r2SCAN run on Be4B [P4/nmm] finished: lattice parameter a = 3.348 Å, unit-cell edge length c = 7.016 Å; vs expt.: a = 3.365, c = 7.05 Å (tetragonal)